[r2SCAN+D3(BJ)] Ti₃V₂Al [Cmmm]: E_f = -0.09 eV/atom
[LDA] Ca₂ZnO₃ [Cmc2₁]: theoretical electronic band gap = 2.44 eV
[r2SCAN] (100)-oriented WNi₃ surface [I4/mmm], 7.1 Å thick layer: E_surf = 2.92 J m⁻²
[r2SCAN] MgZr₃O [Pm3̄m], V_Mg×, cell size N_atoms = 35: mean radial shift ⟨Δr⟩ of the defect's first neighbours (negative if inward) = 0.009 Å, largest atomic shift in the host crystal = 0.026 Å
[MACE-MPA-0 (machine-learned potential)] Cu₂HgSnSe₃S [Cm]: average volume per atom = 24.6 A^3/atom
[PBEsol] (112̄0)-oriented ScVO₃ surface [R3̄], 5.1 Å thick layer: vacuum work function = 3.63 eV
[r2SCAN+rVV10] (010)-oriented VCoGe surface [Pnma], 7.3 Å thick layer (remark: doubtful: it includes the strain energy of another functional's geometry): E_surf = 2.75 J m⁻²
[HSE06] Rb₃PtH₅ [P4/mbm], Au_Pt, substitution level 1/4: substitutional energy = 2.70 eV
[TM] La₄IrSe₂S [P2/m]: density of states within about 0.4 eV of the Fermi energy = 0.666 states/eV per atom
[rMS-RPBEl] HfTaVC₂ [R3m], Ta_Hf×, 35-atom cell, μ_i = μ_i(pure element) (remark: doubtful: it includes the strain energy of another functional's geometry): ΔE_f = 0.03 eV
[MS1] ZrNiSi [Imm2]: density of states within about 0.2 eV of the Fermi energy = 0.626 states/eV per atom
[HSE06] (010)-oriented CoCu₂Al₄ surface [Cm], 4.1 Å thick layer (remark: doubtful: it includes the strain energy of another functional's geometry): E_surf = 1.31 J m⁻²
[r2SCAN] Fe2TlSe2 [I4/mmm], (100) surface, 7.2 Å film: vacuum work function = 4.16 eV
[PBEsol] IrCu₂O₅ [C2/c], N_O (2-fold site), substitution level 1/30: substitutional energy = 2.68 eV
[PET-OMat-S (machine-learned potential)] (010)-oriented CdZn₃S₂Se₂ surface [Cm], 7.9 Å thick layer: E_surf = 0.31 J m⁻²
[PBEsol] (100)-oriented Zr₂Co₂Cu surface [P4/mbm], 13.2 Å thick layer: vacuum work function = 3.67 eV
[LDA] Fe₂PdPt₅ [I4/mmm] (remark: not the ground state): net spin moment = 1.02 μ_B/atom
[r2SCAN] PtIn₂, (101)-oriented film, thickness ~11 Å, Cd replacing the outermost In atoms: vacuum work function = 4.32 eV
[optB88-vdW] Cd₃Hg₂ZnTe₆ [P1], V_Te× (site 1 of 6), 36-atom cell, μ_i = μ_i(pure element) (remark: doubtful: it includes the strain energy of another functional's geometry): ΔE_f = 1.11 eV
[MS0] glaserite-type K₃NaMo₂O₈ [P3̄m1], Fᵢ×, cell size N_atoms = 42: total spin moment per cell = 1 Bohr magnetons, highest spin moment of any atom = 0.611 Bohr magnetons
[r2SCAN] Mg₃YLu₃Co₂ [Pm]: density of states within about 0.4 eV of the Fermi energy = 0.793 states/eV per atom, excess enthalpy over a mechanical mixture of P2/m Mg₃Y₄Co₂ and P2/m Mg₃Lu₄Co₂ = 5.806 meV per atom
[r2SCAN+SOC] (101̄0)-oriented Ca₃IrIn₃Ge₂ surface [P6̄2m], 6.3 Å thick layer (remark: doubtful: it includes the strain energy of another functional's geometry): E_surf = 1.00 J m⁻²
[LDA] TiCuB [Cmcm], (001) surface, 6.0 Å film (remark: doubtful: it includes the strain energy of another functional's geometry): E_surf = 3.27 J m⁻²
[HSE06] cubic Mn₇CdO₁₂, V_Mn× (6-fold site), cell size N_atoms = 40: density of states within about 0.4 eV of the Fermi energy = 0.085 states/eV per atom, spin polarization near the Fermi level = 100 %, total spin moment per cell = 47 Bohr magnetons, highest spin moment of any atom = 3.509 Bohr magnetons
[LDA] Ti17Sn [Cmme], far pair: density of states within about 0.4 eV of the Fermi energy = 1.188 states/eV per atom
[OFR2] Ti₄Nb₄Rh [I4/mmm], V_Ti×, cell size N_atoms = 27: density of states within about 0.4 eV of the Fermi energy = 1.301 states/eV per atom
[r2SCAN] Co₄NiCu [R3], Ni_Co× (next to 8 Co, 2 Cu and 2 Ni), 24-atom cell, μ_i = μ_i(pure element): ΔE_f = 0.01 eV
[PBEsol] HfZr₅GaSb₂ [Amm2]: density of states within about 0.4 eV of the Fermi energy = 0.472 states/eV per atom
[PBEsol] (100)-oriented HgSe surface [Pmn2₁], 9.8 Å thick layer (remark: doubtful: the gap is so narrow that the bands may be crossed or inverted): theoretical lowest direct band-gap energy E_dir = 0.074 eV; vs experiment: bulk HgSe (F-43m): band gap = 0.0 eV (zero-gap material)
[GAM] (101)-oriented HfCoGe₂ surface [P4/nmm], 10.4 Å thick layer: density of states within about 0.2 eV of the Fermi energy = 0.663 states/eV per atom
[PBEsol] Ti5In6 [C2/m]: density of states within about 0.4 eV of the Fermi energy = 0.866 states/eV per atom
[PET-OMat-S (machine-learned potential)] Ti₂W₂Co₃PtSi₈ [C2/m] (remark: doubtful: the cell and its end members may not have kept one structure): excess enthalpy over a mechanical mixture of P2/m TiWPt₂Si₄ and P2/m TiWCo₂Si₄ = 2.154 meV per atom